| crystal | space group | case | experiment | method | remark | result |
|---|---|---|---|---|---|---|
| ZnSnSeTe | - | neutral tin on the zinc site in a sheet, 36-atom supercell | - | HSE06 | - | calculated maximum bandgap in the neighbourhood of the Fermi energy 1.221 eV; calculated HOMO-LUMO gap 1.221 eV |
| Bi3O4Br | P4/mmm | neutral Bi vacancy (8-fold site), 32-atom cell, from the pure elements | - | r2SCAN | - | formation enthalpy 6.19 eV |
| Ni6Ir2Mn | P-1, triclinic | - | - | r2SCAN+rVV10 | not the ground state | electronic density of states near the Fermi level (within about 0.2 eV) 0.983 states/eV per atom; spin polarisation of the electronic states near the Fermi level -40.46 %; maximum local spin moment 3.528 μB |
| Cu2ZnSnS3Se | P1 | O substituting for S (site 2 of 3), 1 in 12 | - | PBEsol | - | substitution energy E_sub -0.42 eV |
| MgPt5As | P4/mmm | Ag substituting for Mg, 1 in 4 | - | PBEsol | - | substitution energy E_sub 2.94 eV |
| GaCu2Y2(100) | Cmmm, orthorhombic | t_film = 8.1 Å | - | r2SCAN | - | surface energy γ 1.41 J m⁻² |
| Sn5O6 | P21/c | F substituting for O (site 2 of 3), 1 in 24 | - | LDA | doubtful: the moment doesn't fit the electron count, so bands are partly filled on this k-mesh | M_tot per cell 0.556 μB; maximum local spin moment 0.228 μB |
| TaSn2TiS8 | P2/m, monoclinic | nanosheet, 1-layer-thick film | - | r2SCAN+D3(BJ) | - | formation energy -0.88 eV atom⁻¹ |
| Bi4Se3SCl4 | Pm, monoclinic | - | - | r2SCAN+D3(BJ) | - | formation energy -0.80 eV atom⁻¹ |
| RbAlPH | P63mc | - | - | LDA | - | calculated energy band gap 2.07 eV |
| In8As3Sb5 | Cm | - | - | N12 | - | formation energy -0.07 eV atom⁻¹ |
| Al2Cs2P2S(010) | C2/m, monoclinic | t_film = 4.0 Å | - | PET-OMAD-S (machine-learned potential) | - | surface energy γ 0.44 J m⁻² |
| Ba3Sr3Mg2 | Immm | (010) surface, 8.9 Å film | - | HSE06 | - | workfunction 2.50 eV |
| Hf3Zr2CN4 | C2/m | neutral N interstitial, 30-atom cell | - | MS0 | - | electronic density of states near the Fermi level (within about 0.4 eV) 0.280 states/eV per atom |
| 2H-molybdenum(IV) sulfide | P6_3/mmc, hexagonal | platinum substitutional on molybdenum, substituted fraction x = 1/8 | - | MS-B86bl | doubtful: it includes the strain energy of another functional's geometry | substitution energy E_sub 4.46 eV |
| CuSe2Br | P2_1/c, monoclinic | arsenic substitutional on selenium (site 1 of 2), substituted fraction x = 1/16 | - | r2SCAN+D3(BJ)-ATM | - | M_tot per cell 1 μB; maximum local spin moment 0.185 μB |
| cotunnite hafnium dioxide | - | silver substitutional on hafnium, substituted fraction x = 1/8 | undoped HfO2 (phase not stated): band gap = 5.8 eV (approximate value) | HSE06 | - | calculated maximum bandgap in the neighbourhood of the Fermi energy 3.481 eV; calculated HOMO-LUMO gap 1.543 eV; M_tot per cell 1 μB; maximum local spin moment 0.289 μB |
| bismuth indate | Pnma, orthorhombic | - | - | LDA | - | calculated maximum bandgap in the neighbourhood of the Fermi energy 2.213 eV; calculated HOMO-LUMO gap 2.213 eV |
| Sn3Cu10 | P6_3/m, hexagonal | - | - | optB86b-vdW | - | electronic density of states near the Fermi level (within about 0.4 eV) 0.230 states/eV per atom |
| LaScNi2Sn2 | P-3m1 | - | - | optB88-vdW | - | formation energy -0.63 eV atom⁻¹ |
| Ti2Ag3AuGa2 | P4mm | - | - | MACE-MPA-0 (machine-learned potential) | - | incompressibility 88 GPa |
| ZnBaP(100) | C2/m, monoclinic | t_film = 11.4 Å | - | r2SCAN+SOC | - | calculated smallest valence-to-conduction band gap at the same k-point 0.761 eV |
| InSc3Y4N8 | Imm2, orthorhombic | calcium substitutional on yttrium (site 2 of 4), substituted fraction x = 1/8 | - | r2SCAN | - | lattice parameter along the a axis 4.733 Å; b-axis lattice constant 4.749 Å; unit-cell parameter c 18.88 Å; average of the 6 shortest interatomic distances from the doping site 2.415 Å; relative change in volume per atom -0.086 % |
| MgHgCd2Te4 | P1, triclinic | - | - | r2SCANh | - | calculated energy band gap 1.43 eV |